reaction Ru(CH3)Cp(CO)* → Ru(CH3)(Cp)* + CO* on Ru(0001)
functional: harmonic transition-state theory on r²SCAN+rVV10//rev-vdW-DF2
remark: the same calculation in rev-vdW-DF2 missed its lab check on barriers
log10 of the forward rate constant in s⁻¹ at 200 °C: 10.8
log10 of the forward rate constant in s⁻¹ at 300 °C: 11.3
log10 of the forward rate constant in s⁻¹ at 400 °C: 11.6
log₁₀(k_−1/s⁻¹), reverse step, per site with θ = 1 for each reacting adsorbate, T = 300 °C: 6.2

Hf(NH₂)Cl₃(a) → Hf(NH)Cl₃(a) + H(a) on HfN(100)-Hf/N
functional: harmonic transition-state theory on RPBE//rev-vdW-DF2
remark: the program warned about an electronic state
log10 of the forward rate constant in s⁻¹ at 200 °C: -0.6
log10 of the forward rate constant in s⁻¹ at 300 °C: 1.8
log10 of the forward rate constant in s⁻¹ at 400 °C: 3.4
log₁₀(k_−1/s⁻¹), reverse step, per site with θ = 1 for each reacting adsorbate, T = 300 °C: -3.2

surface decomposition of SiBr₃N(CH₃)₂* to SiBr₂N(CH₃)₂* + Br* on the Si termination of TiSi₂(111) in the C54 phase
functional: harmonic transition-state theory on r²SCAN+rVV10//rev-vdW-DF2
remark: the same calculation in rev-vdW-DF2 missed its lab check on barriers
log10 of the forward rate constant in s⁻¹ at 200 °C: 6.1
log10 of the forward rate constant in s⁻¹ at 300 °C: 7.3
log10 of the forward rate constant in s⁻¹ at 400 °C: 8.1
log₁₀(k_−1/s⁻¹), reverse step, per site with θ = 1 for each reacting adsorbate, T = 300 °C: -1.5
log10 of the fraction of gas-phase collisions with the surface that lead to reaction at 300 °C: -5.0

reaction between the adsorbates Ti(N(CH₃)₂)2Cl₂ and AlH(CH₃)₂ that leaves Ti(N(CH₃)₂)2Cl and AlH(CH₃)₂Cl bound to the aluminum-terminated (110) face of Al₃Ti
functional: harmonic transition-state theory on r²SCAN+rVV10//rev-vdW-DF2
remark: the same calculation in rev-vdW-DF2 missed its lab check on barriers; may include the slab's own magnetism; the program warned about an electronic state
log10(k_f/s⁻¹) at 200 °C, per site at unit coverages: 6.3
log10(k_f/s⁻¹) at 300 °C, per site at unit coverages: 7.5
log10(k_f/s⁻¹) at 400 °C, per site at unit coverages: 8.4
log₁₀(k_−1/s⁻¹), reverse step, per site with θ = 1 for each reacting adsorbate, T = 300 °C: 6.3

the reaction CH2OH* → HCHO* + H* on Sc/Si-terminated ScSi(010) (axes c < a < b)
functional: harmonic transition-state theory on rev-vdW-DF2
remark: this method missed its lab check on barriers
log10 of the forward rate constant in s⁻¹ at 200 °C: 7.1
log10 of the forward rate constant in s⁻¹ at 300 °C: 8.0
log10 of the forward rate constant in s⁻¹ at 400 °C: 8.6
log₁₀(k_−1/s⁻¹), reverse step, per site with θ = 1 for each reacting adsorbate, T = 300 °C: 0.4

HN(CH₃)₂(ads) → CH₃NHCH₂(ads) + H(ads) on the Mo(110) surface
functional: harmonic transition-state theory on optB88-vdW//rev-vdW-DF2
remark: the same calculation in rev-vdW-DF2 missed its lab check on barriers
log10 of the forward rate constant in s⁻¹ at 200 °C: 6.5
log10 of the forward rate constant in s⁻¹ at 300 °C: 7.6
log10 of the forward rate constant in s⁻¹ at 400 °C: 8.3
log₁₀(k_−1/s⁻¹), reverse step, per site with θ = 1 for each reacting adsorbate, T = 300 °C: 1.9
log10 of the fraction of gas-phase collisions with the surface that lead to reaction at 300 °C: 0.0

AlH(CH₃)₂_ad → AlH(CH₃)_ad + CH₃_ad on CuAl₂(001) (θ phase, Al-terminated, 2.2 preadsorbed acac/nm²), 1.83 nm² cell, acac: acetylacetonate
functional: harmonic transition-state theory on RPBE//rev-vdW-DF2
remark: the surface itself rearranges; the layer rearranges into a lower form than its reference; the layer has a lower arrangement that the search missed; counts from the reactant's rearranged layer
log10 of the forward rate constant in s⁻¹ at 200 °C: 9.3
log10 of the forward rate constant in s⁻¹ at 300 °C: 10.1
log10 of the forward rate constant in s⁻¹ at 400 °C: 10.6

CH₃CH₂OH* → CH₂CH₂OH* + H* on Rh(111) already carrying 9.9 × 10¹⁴ CO/cm², in-plane cell area 1.01 nm²
functional: harmonic transition-state theory on optB88-vdW//rev-vdW-DF2
remark: the same calculation in rev-vdW-DF2 missed its lab check on clean surfaces' barriers
log10 of the forward rate constant in s⁻¹ at 200 °C: 1.3
log10 of the forward rate constant in s⁻¹ at 300 °C: 3.2
log10 of the forward rate constant in s⁻¹ at 400 °C: 4.6
log₁₀(k_−1/s⁻¹), reverse step, per site with θ = 1 for each reacting adsorbate, T = 300 °C: 9.3

surface reaction PF₂_ads → PF_ads + F_ads on NiSi(010) terminated by both Ni and Si atoms (axis convention b < a < c)
functional: harmonic transition-state theory on optB88-vdW//rev-vdW-DF2
remark: the same calculation in rev-vdW-DF2 missed its lab check on barriers
log10 of the forward rate constant in s⁻¹ at 200 °C: 10.6
log10 of the forward rate constant in s⁻¹ at 300 °C: 11.0
log10 of the forward rate constant in s⁻¹ at 400 °C: 11.2
log₁₀(k_−1/s⁻¹), reverse step, per site with θ = 1 for each reacting adsorbate, T = 300 °C: -0.5

formation of acac* and Si(CH₃)₃* from Si(CH₃)₃(OC(CH₃)(CHC(CH₃)(O)))* on the (111) surface of iridium, acac: acetylacetonate
functional: harmonic transition-state theory on rev-vdW-DF2
remark: this method missed its lab check on barriers
log10 of the forward rate constant in s⁻¹ at 200 °C: -0.4
log10 of the forward rate constant in s⁻¹ at 300 °C: 1.9
log10 of the forward rate constant in s⁻¹ at 400 °C: 3.5
log₁₀(k_−1/s⁻¹), reverse step, per site with θ = 1 for each reacting adsorbate, T = 300 °C: 1.0
log10 of the fraction of gas-phase collisions with the surface that lead to reaction at 300 °C: -0.3

the reaction CO* → C* + O* on Al/Ni-terminated NiAl(110) precovered with 8.5 CO per nm², 0.94 nm² cell
functional: harmonic transition-state theory on rev-vdW-DF2
remark: this method missed its lab check on clean surfaces' barriers; the barrier may be too high, as the path starts above the reactants' lowest state; the saddle has no imaginary mode on a rigid slab; the surface itself rearranges; the saddle is mainly another motion than the bond's breaking
log10 of the forward rate constant in s⁻¹ at 200 °C: -6.9
log10 of the forward rate constant in s⁻¹ at 300 °C: -3.6
log10 of the forward rate constant in s⁻¹ at 400 °C: -1.4
log10 γ (reaction probability per gas-phase collision with the surface, no blocking by the layer, 300 °C): -16.9

cyclo[CH₂CHCHCHCHCH]* → C₆H₆* + H* on W(110)
functional: harmonic transition-state theory on rev-vdW-DF2
remark: this method missed its lab check on barriers
log10 of the forward rate constant in s⁻¹ at 200 °C: 13.0
log10 of the forward rate constant in s⁻¹ at 300 °C: 13.0
log10 of the forward rate constant in s⁻¹ at 400 °C: 13.0
log₁₀(k_−1/s⁻¹), reverse step, per site with θ = 1 for each reacting adsorbate, T = 300 °C: 4.6